{"formula": "SiO2(101) (α-cristobalite, 4.9 single silanols/nm²)", "case": "band of the bend of OH bonded to Si (mixed with the Si-O stretch of OH bonded to Si; one mode per cell) at the reacting site after the step O-HfCl3* + H2S → O-HfCl2(SH)* + HCl (earlier: HfCl4 binds at O-H and loses Cl as HCl), 1.6 nm² supercell", "xc": "r²SCAN+rVV10", "remark": "the product may have lower forms", "contribution of the assigned motion to the band [%]": 68}